First-principles data

SrAsH (space group R3m), -0.75% isotropic strain within the (0001) plane; PBEsol; average electron effective mass: 0.34 m_e
rock-salt indium monoarsenide, under an applied pressure of 2 GPa; r2SCAN; electronic DOS in a window of about ±0.2 eV centered on the Fermi energy: 0.525 states/eV per atom; avg. Fermi velocity v_F: 8.109 10⁵ m/s